optB88-vdW//rev-vdW-DF2 run on the reaction CHC* + O* → C2* + OH* on Ru(10-11) (remark: not checked against measurements) finished: ΔE_rxn (species adsorbed separately) = 1.02 eV
RPBE//r2SCAN+rVV10 run on bare Mo(110), reaction C4H10N* → C4H9N + H* at a full inhibitor layer of butylamine (bound by BuNH2 → C4H10N* + ½ H2; 5.9 per nm²), 1.54 nm² cell (remark: r2SCAN+rVV10 missed its lab check on layers' densities and losses) finished: E_rxn, adsorbed final state = 0.10 eV, ΔE_rxn (separated products) = -0.30 eV, gaseous product desorption energy = -0.40 eV